Calculations on tetragonal InAlTe<sub>2</sub> (No. 140) with r2SCAN yield an electron effective mass m* of 0.40 m_e. With vdW-DF-cx, we obtain for trigonal K<sub>2</sub>La<sub>2</sub>SSe<sub>3</sub> (No. 156) (remark: doubtful) a harmonic mean of the directional hole effective masses of 0.785 m_e. Calculations on orthorhombic SrZnInAl<sub>2</sub> (No. 44) with r2SCAN yield an E<sub>f</sub> of -0.3 eV per atom. Calculations on Pb2TiSnO6 (P4mm) with PBEsol+U yield a mean atomic volume of 13 Å³/atom. With LDA, we obtain for hexagonal MnAl<sub>5</sub> (No. 189) ((0001)-plane biaxial strain: +1.5%) a mean in-plane stress σ<sub>∥</sub> (positive = tensile) of 3.713 GPa. Calculations on orthorhombic Mg<sub>4</sub>HgSe<sub>2</sub>Te<sub>3</sub> (No. 44) with HSEsol yield a calculated lowest direct bandgap of 1.955 eV, a harmonic mean of the directional hole effective masses of 0.448 m_e, a VRH shear modulus G of 14.47 GPa, an isotropic Young's modulus in the Voigt–Reuss–Hill (VRH) scheme of 39.13 GPa, a polycrystalline Poisson's ratio ν (Hill average) of 0.352 and a longitudinal acoustic velocity (polycrystalline average) of 3.704 km/s. With PBEsol, we obtain for monoclinic MnPd<sub>2</sub> (No. 12) (remark: not the ground state) a density of states within about 0.2 eV of the Fermi energy of 0.574 states/eV per atom, a near-E<sub>F</sub> spin polarization of 7.24 %, a VRH shear modulus G of 63.55 GPa, an isotropic Young's modulus in the Voigt–Reuss–Hill (VRH) scheme of 169.2 GPa, a largest atomic spin magnetic moment of 3.916 μ_B and a polycrystalline Poisson's ratio ν (Hill average) of 0.331. As measured, MnPd2 (orthorhombic, Pnma) has an ordered moment of 4 μB (powder, for Mn, sample with 32 at% Mn, neutron diffraction). Calculations on CoRh7 (Fm-3m) with PBEsol (remark: not the ground state; without LO-TO splitting) yield a maximum zone-center phonon frequency (no LO-TO splitting) of 263 cm-1.